First-principles data

Compound & Symmetry & Functional & Result & experiment \\
\hline
Ca2InN & Cmcm & DFT-r2SCAN & crystallographic density D$_{x}$ 3.95 g cm⁻³; E$_{compound}$ − E$_{competing}$ phases -15 meV per atom; cohesive energy (E$_{coh}$) 3.68 eV/atom; density of states at the Fermi energy 0.28 per eV per atom & Ca2InN (orthorhombic): density 3.915 g/cm³ (single crystal, 160 K, X-ray density from lattice parameters) \\
Ru$_{5}$Ir & P$\bar{6}$2m, No. 189 & DFT-r2SCAN & crystallographic density D$_{x}$ 14.20 g cm⁻³; E$_{compound}$ − E$_{competing}$ phases 0 meV per atom; cohesive energy (E$_{coh}$) 6.46 eV/atom; density of states at the Fermi energy 0.72 per eV per atom & - \\
Y8Sc23TcO48 & P2 & DFT-r2SCAN & crystallographic density D$_{x}$ 4.30 g cm⁻³; E$_{compound}$ − E$_{competing}$ phases 55 meV per atom; cohesive energy (E$_{coh}$) 7.09 eV/atom & - \\
Pt$_{2}$In$_{3}$ & P$\bar{3}$m1, No. 164 & DFT-r2SCAN & crystallographic density D$_{x}$ 12.12 g cm⁻³; E$_{compound}$ − E$_{competing}$ phases 14 meV per atom; cohesive energy (E$_{coh}$) 4.30 eV/atom; density of states at the Fermi energy 0.21 per eV per atom & - \\
Ti3RhC2 & P63/mmc & DFT-r2SCAN & crystallographic density D$_{x}$ 6.32 g cm⁻³; E$_{compound}$ − E$_{competing}$ phases 50 meV per atom; cohesive energy (E$_{coh}$) 6.68 eV/atom; density of states at the Fermi energy 0.31 per eV per atom & - \\
GdFe$_{2}$SiC & Cmcm, No. 63 & DFT-r2SCAN & crystallographic density D$_{x}$ 7.45 g cm⁻³; E$_{compound}$ − E$_{competing}$ phases -4 meV per atom; cohesive energy (E$_{coh}$) 5.53 eV/atom; density of states at the Fermi energy 0.35 per eV per atom & - \\
ZrZn2Sn & P4/mmm & DFT-r2SCAN & crystallographic density D$_{x}$ 7.80 g cm⁻³; E$_{compound}$ − E$_{competing}$ phases -6 meV per atom; cohesive energy (E$_{coh}$) 3.30 eV/atom; density of states at the Fermi energy 0.26 per eV per atom & - \\
L10 PdHg & - & DFT (LDA) & crystallographic density D$_{x}$ 15.51 g cm⁻³; E$_{compound}$ − E$_{competing}$ phases -38 meV per atom; density of states at the Fermi energy 0.24 per eV per atom & density 15.09 g/cm³ (potarite, calculated from cell, X-ray) \\
Ta4Os & R-3m & DFT-r2SCAN & crystallographic density D$_{x}$ 17.88 g cm⁻³; E$_{compound}$ − E$_{competing}$ phases 21 meV per atom; cohesive energy (E$_{coh}$) 8.27 eV/atom; density of states at the Fermi energy 0.56 per eV per atom & - \\
Cu16Hg7RhSi8Te24S8 & Cm & r2SCAN+rVV10 & crystallographic density D$_{x}$ 6.31 g cm⁻³; E$_{compound}$ − E$_{competing}$ phases 75 meV per atom; cohesive energy (E$_{coh}$) 3.32 eV/atom; density of states at the Fermi energy 0.00 per eV per atom & - \\
chalcopyrite BeSnAs$_{2}$ & - & rev-vdW-DF2 & crystallographic density D$_{x}$ 5.15 g cm⁻³; E$_{compound}$ − E$_{competing}$ phases -53 meV per atom & - \\
Li2TiTeO6 & Pnn2 & DFT-r2SCAN & crystallographic density D$_{x}$ 4.55 g cm⁻³; E$_{compound}$ − E$_{competing}$ phases -17 meV per atom; cohesive energy (E$_{coh}$) 4.90 eV/atom & - \\
Ag$_{2}$HgSnSe$_{3}$S & Cm, No. 8 & r2SCAN+rVV10 & crystallographic density D$_{x}$ 6.25 g cm⁻³; E$_{compound}$ − E$_{competing}$ phases 22 meV per atom; cohesive energy (E$_{coh}$) 2.97 eV/atom & - \\
SrTa$_{2}$O$_{6}$ & Imma, No. 74 & DFT-r2SCAN & crystallographic density D$_{x}$ 6.33 g cm⁻³; cohesive energy (E$_{coh}$) 7.00 eV/atom & - \\
Nb$_{4}$GaB & Cmcm, No. 63 & DFT-r2SCAN & crystallographic density D$_{x}$ 8.16 g cm⁻³; E$_{compound}$ − E$_{competing}$ phases 98 meV per atom; cohesive energy (E$_{coh}$) 6.18 eV/atom; density of states at the Fermi energy 0.51 per eV per atom & - \\
Heusler Ru$_{2}$NbAl & - & DFT-r2SCAN & crystallographic density D$_{x}$ 9.18 g cm⁻³; E$_{compound}$ − E$_{competing}$ phases -185 meV per atom; cohesive energy (E$_{coh}$) 6.40 eV/atom; density of states at the Fermi energy 0.04 per eV per atom & - \\
MgFe$_{2}$Se$_{4}$ & P$\bar{1}$, No. 2 & DFT-r2SCAN & crystallographic density D$_{x}$ 4.91 g cm⁻³; cohesive energy (E$_{coh}$) 3.63 eV/atom & - \\
CuCdAlTe3 & Cm & r2SCAN+rVV10 & crystallographic density D$_{x}$ 5.52 g cm⁻³; E$_{compound}$ − E$_{competing}$ phases 16 meV per atom; cohesive energy (E$_{coh}$) 3.19 eV/atom & - \\
Ba$_{3}$Ta$_{5}$O$_{15}$ & P4/mbm, No. 127 & DFT-HSE06 & crystallographic density D$_{x}$ 8.17 g cm⁻³; E$_{compound}$ − E$_{competing}$ phases 12 meV per atom & - \\
Pt$_{2}$HfSi & Pnma, No. 62 & DFT-r2SCAN & crystallographic density D$_{x}$ 15.49 g cm⁻³; E$_{compound}$ − E$_{competing}$ phases 26 meV per atom; cohesive energy (E$_{coh}$) 6.68 eV/atom; density of states at the Fermi energy 0.28 per eV per atom & - \\
Y$_{2}$MgSe$_{4}$ spinel & - & DFT-r2SCAN & crystallographic density D$_{x}$ 4.37 g cm⁻³; E$_{compound}$ − E$_{competing}$ phases 2 meV per atom; cohesive energy (E$_{coh}$) 4.85 eV/atom & - \\
Li2MgIn & Fm-3m & DFT-r2SCAN & crystallographic density D$_{x}$ 3.42 g cm⁻³; E$_{compound}$ − E$_{competing}$ phases 23 meV per atom; cohesive energy (E$_{coh}$) 2.09 eV/atom; density of states at the Fermi energy 0.29 per eV per atom & - \\
Hg$_{2}$SnSe$_{4}$ & I$\bar{4}$, No. 82 & r2SCAN+rVV10 & crystallographic density D$_{x}$ 7.04 g cm⁻³; E$_{compound}$ − E$_{competing}$ phases 12 meV per atom; cohesive energy (E$_{coh}$) 2.55 eV/atom & density 7.03 g/cm³ (thiogallate (defect chalcopyrite)) \\
Ga$_{4}$SnSb$_{2}$S & I$\bar{4}$2m, No. 121 & r2SCAN+rVV10 & crystallographic density D$_{x}$ 5.26 g cm⁻³; E$_{compound}$ − E$_{competing}$ phases 69 meV per atom; cohesive energy (E$_{coh}$) 3.24 eV/atom & - \\